- monoclinic zirconium(IV) oxide, F_i-Nb_Zr pair, charge -1, spin 1/2, about C1 symmetry, nucleus: Zr with 7 O at 2.05 to 2.30 Å, 3.38 Å from the atom with the most spin: HSE06 (remark: hardly checked against measurements for such a metal; the isotropic part is numerically unsure by about 3 MHz; the isotropic part lacks core polarization) isotropic hyperfine parameter a for zirconium-91 -5.22 MHz
- gaseous In(allyl)Me2, name: (allyl)dimethylindium: G0W0@ωB97X-D3(BJ)//ωB97X-D3(BJ) (remark: not checked against measurements) vertical ionization energy from occupied level 2 (counted from the HOMO, degenerate levels as one) 9.4 eV, vertical ionization energy from occupied level 3 (counted from the HOMO, degenerate levels as one) 10.6 eV, vertical ionization energy from occupied level 4 (counted from the HOMO, degenerate levels as one) 12.4 eV, vertical ionization energy from occupied level 5 (counted from the HOMO, degenerate levels as one) 13.0 eV, vertical ionization energy from occupied level 6 (counted from the HOMO, degenerate levels as one) 13.6 eV, vertical ionization energy from occupied level 7 (counted from the HOMO, degenerate levels as one) 14.5 eV
- hafnium(IV) oxide (Pca2_1), O_i-Ti_Hf pair, charge -1, spin 1/2, about C1 symmetry, nucleus: O with 2 Hf at 2.02 to 2.10 Å and 1 Ti at 2.14 Å, 4.0 Å from the atom with the most spin: r2SCAN on HSE06 geometries (remark: this charge is never the stable one; the electron may be partly the host's own; in a test radical the isotropic part was over 25% off the all-electron value) a_iso(¹⁷O) -8.14 MHz, A_dip(¹⁷O) (A∥ = A_iso + 2A_dip) -7.30 MHz
- gas-phase reaction AlH3(thf) → AlH3 + THF, thf: tetrahydrofuran: a collision-limit estimate on PBE0-D3(BJ) (remark: not checked against measurements) log10 of an upper bound on the high-pressure rate constant in s⁻¹ at 200 °C 5.4, log10 of an upper bound on the high-pressure rate constant in s⁻¹ at 300 °C 7.4, log10 of an upper bound on the high-pressure rate constant in s⁻¹ at 400 °C 8.8
- diamond (carbon), Mg_C-Al_C pair, Q = 0, S = 1/2, point group ~Cs: HSE06 net unpaired spin on all aluminum atoms combined 0.04 electrons, net unpaired spin on all carbon atoms combined 0.96 electrons, net unpaired spin on all magnesium atoms combined 0.01 electrons
- bare anatase TiO2(101), F atom (bonded to C; one of 4 alike) of intact adsorbed hexafluorobutadiene, coverage 0.86 per nm²: r2SCAN+rVV10 (remark: at best metastable, as a reacted form is lower) r(F-C) 1.30 Å, height z (z = 0 at the top heavy atom of the adsorbate-free surface) 3.1 Å
- rock-salt-structured MgO with 4 B-for-Mg substitutions and 2 Mg vacancies among 16 formula units, most stable configuration found, fully relaxed, monoclinic Cm, pseudocubic a ≤ b ≤ c: PBEsol (remark: not checked against measurements; the rock-salt cell is partly reconstructed) length of lattice vector a 4.214 Å, cell length b 4.214 Å, c lattice parameter 4.302 Å, volume per formula unit 19.10 Å^3, maximum absolute deviation of the lattice angles α, β, γ from 90° 0.5 °
- the aqueous cleavage of the Si-N bond of Si(OH)3-NHSiH3 (a cluster model of silicon nitride) by HF, 2 further explicit waters, etchant at 1 mol/L, associative path: r2SCAN-D4/SMD//B3LYP-D4 (remark: this method missed its lab check; the change with temperature is unreliable; ωB97M-V's Si-N barriers are far below those from measured etch rates) log10 of the pseudo-first-order Eyring rate constant per bond in s⁻¹ at 80 °C and 1 mol/L etchant 4.4
- diamond cubic elemental silicon, Na_i-Pt_Si pair, charge 0, spin 1/2, about C1 symmetry, nucleus: Na with 9 Si at 2.51 to 2.83 Å and 1 Pt at 2.67 Å, part of the defect, 2.67 Å from the atom with the most spin: HSE06 (remark: the ground state is unsure; the isotropic part lacks core polarization) smallest-magnitude principal value of the ²³Na hyperfine tensor 0.66 MHz, principal ²³Na hyperfine coupling constant (intermediate in magnitude) -0.82 MHz, principal ²³Na hyperfine coupling constant (largest in magnitude) -0.97 MHz
- (10-10) surface of GaN with one NH2 group bonded to each outermost gallium and one hydrogen atom to each outermost nitrogen, band of the symmetric Si-C stretch of CH3 bonded to Si (one mode per cell) at the reacting site after the step N-H* + SiMe3(NMe2) → N-SiMe3* + HNMe2, cell covering 1.0 square nanometres: r2SCAN+rVV10 (remark: the product may have lower forms) band position (harmonic approximation) 627 cm⁻¹, harmonic frequency of the deuterated isotopologue (D replacing H) 558 cm⁻¹
- niobium(III) nitride (Fm-3m), under uniaxial tension along [211], all other stress components relaxed: r²SCAN (remark: in r2SCAN the structure is unstable, or nearly so, even before it's strained) stored elastic energy at 15% elongation 132.1 meV/atom, stored elastic energy at 17.5% elongation 173.8 meV/atom, stored elastic energy at 20% elongation 221.9 meV/atom, stored elastic energy at 22.5% elongation 274.7 meV/atom, stored elastic energy at 25% elongation 329.7 meV/atom, stored elastic energy at 26.2% elongation 357.0 meV/atom
- indium gallium zinc oxide (P2/m), V_Zn-N_O pair, ordered cations, at the O site with nearest neighbours 2 Ga + 2 Zn (d_avg = 1.99 Å), spin moment 2 μB in the +1 charge state and 1 μB in the 0 charge state: HISS (remark: one charge is never the lowest (negative U); this method missed its lab check) ε(1+/0) − Ev 2.88 eV, Ec − ε(1+/0) 1.16 eV
- amorphous Ga-Zn oxide (Ga:Zn = 1:5), O atom (bonded to 1 Ga and 2 Zn; 3.33 Å from the defect) at an O vacancy holding one H (charge +1; as H on metal; the missing O was bonded to 1 Ga and 2 Zn; nearest metals Ga at 1.7 Å, Zn at 1.9 Å, Zn at 2.1 Å, Ga at 3.2 Å and Zn at 3.2 Å): r²SCAN (remark: not checked against measurements; a learned potential made the glass; without the cell's charged background, about 0.2 eV higher per unit of positive charge; with the core hole its sign may differ) initial-state contribution to the O 1s binding energy shift from the average over O atoms in the defect-free film 0.07 eV, O 1s binding energy shift in the initial-state approximation, relative to the same atom without the defect 0.17 eV
- sapphire (aluminum(III) oxide), Y_Al-C_Al pair, charge +1, atom: C with 3 O at 1.30 Å and 1 Y at 3.12 Å, part of the defect: HSE06 ΔSCF on r2SCAN geometries (remark: such values missed their lab check) ΔEB(C 1s) relative to C_Al (q = +1) 0.07 eV
- Si(OH)-CH2 at a corner of Si4(CH2)6 (other corners bearing H, cluster model of SiC) + OH⁻ in water, Si-C bond cleavage, 3 extra explicit H2O, [etchant] = 1 M, associative pathway: ωB97M-V/SMD//B3LYP-D4 (remark: this method missed its lab check) activation free energy at 25 °C (largest rise from the reactants or any earlier minimum) 125.5 kJ/mol, log10 of the pseudo-first-order Eyring rate constant per bond in s⁻¹ at 25 °C and 1 mol/L etchant -9.2, log10 of the bimolecular Eyring rate constant per bond (L mol⁻¹ s⁻¹, 25 °C, dilute limit) -9.2
- amorphous GaZnO_x (Ga/Zn = 2/1), O atom (bonded to 2 Ga and 1 Zn; 3.11 Å from the defect) at an O vacancy with one H 4.1 Å away (charge -1; as H on metal; the missing O was bonded to 2 Ga and 1 Zn; the metals nearest to the vacant site are Zn at 1.3 Å, Ga at 1.4 Å, Ga at 2.5 Å, Ga at 3.3 Å and Ga at 3.7 Å): HSE06 on r2SCAN geometries (remark: such values missed their lab check; a learned potential made the glass; metals trap two of the electrons; includes a lasting rearrangement of the glass) ¹⁷O QCC (C_Q) 5.60 MHz
- clean β-Si3N4(10-10) surface, surface N atom (bonded to 4 Si; 1.9 Å below the adsorbate-free surface's top heavy atom) beside intact adsorbed BCl3, surface concentration Γ = 0.76 nm⁻²: PBEsol ΔSCF on r2SCAN+rVV10 geometries (remark: its lab check passed, but had no case like this; at best metastable, as a reacted form is lower; a bond of the surface opens) binding energy Eb of the nitrogen 1s level with respect to the vacuum level of the surface without adsorbates (calibrated to one measured line) 404.23 eV, N 1s CLS relative to the substrate component 0.57 eV
- surface obtained by adding 3.6 H atoms per nm² to bare Mo(110), recoil ejection of MoH from the surface, kick along the outward normal to the group MoH as a whole with ligands that it shared with its neighbours, which has 10 Mo-Mo and 2 H-Mo bonds to the surface and whose Mo lies 1.07 Å below the highest atom, 0.84 nm² cell at 0 K: r2SCAN molecular dynamics (remark: not checked against measurements) estimated residual outward kinetic energy of Mo after escape, for a recoil energy of 8.011 eV 0.12 eV, estimated residual outward kinetic energy of Mo after escape, for a recoil energy of 12.35 eV 4.54 eV
- 3C-SiC (F-43m), Ni on Si's site, 3C polytype, charge +1, spin 1/2, about C3v symmetry: HSE06 net unpaired spin on all carbon atoms combined 0.18 electrons, net unpaired spin on all nickel atoms combined 0.75 electrons, net unpaired spin on all silicon atoms combined 0.06 electrons
- a-HfSiO4, reaction Si-O + CH3OH → Si-OCH3 + H-O of one molecule with one Si-O bond, single typical site: bond length 1.62 Å, Si under attack with 4 O neighbors, departing O with 2 Si neighbors and a bond angle of 133°: transition-state theory on r2SCAN+rVV10 (remark: not checked against measurements; a learned potential made the glass; no tunnelling or back reaction) decadic logarithm of the kinetic prefactor in s⁻¹ with the zero-point vibrational term at 25 °C 15.1, decadic logarithm of the kinetic prefactor in s⁻¹ with the zero-point vibrational term at 400 °C 13.9, decadic logarithm of the kinetic prefactor in s⁻¹ with the zero-point vibrational term at 900 °C 13.6
- reaction PtF6* → PtF5* + F* on Si-terminated PtSi(011) (axes b < a < c) precovered with 5.1 F per nm², 1.58 nm² of surface per periodic cell: harmonic transition-state theory on rev-vdW-DF2 (remark: this method missed its lab check on clean surfaces' barriers; the surface itself rearranges; an adsorbed state may be short-lived; the barrier may be too high, as the path starts above the reactants' lowest state; the layer rearranges into a higher form than its reference, and a lower one may exist; a lower path, on which other bonds change too, may exist; may be too fast, as any rise to the separated fragments isn't counted; further bonds break past the saddle) log10(k1/s⁻¹), forward step, T = 200 °C 8.4, log10(k1/s⁻¹), forward step, T = 300 °C 9.3, log10(k1/s⁻¹), forward step, T = 400 °C 9.9
- clean Pt(111), ordered monolayer of the carboxylic acid C12H24O2 (R-COOH → RCOO* + ½ H2, R = undecyl), molecules packed at 4.28 per nm², 2 to a cell: r2SCAN+rVV10 on rev-vdW-DF2 geometries (remark: this kind of calculation missed its lab check; such changes were mostly too negative) work-function modification Δϕ due to the coating -2.01 eV
- zircon-type ZrSiO4, P_Si-F_O pair, charge -1, spin 1/2, about C1 symmetry, nucleus: Si with 4 O at 1.60 to 1.63 Å, 3.65 Å from the atom with the most spin: PBEsol on HSE06 geometries (remark: this charge is never the stable one) net unpaired spin inside the atomic Voronoi polyhedron 0.004 electrons
- α-cristobalite SiO2(101) surface with 4.9 single silanol groups per nm², band of the bend of OH bonded to Si (mixed with the Si-O stretch of OH bonded to Si; motion of the slab's own bonds; the lower in wavenumber of 2 such; 4 modes per cell) at the reacting site before the step O-MoOCl3* + NH3 → O-MoOCl2(NH2)* + HCl (earlier: MoOCl4 binds at O-H and loses Cl as HCl), cell covering 1.6 square nanometres: PBEsol (remark: not checked against measurements) IR intensity per cell from the dynamic dipole normal to the surface 110 km/mol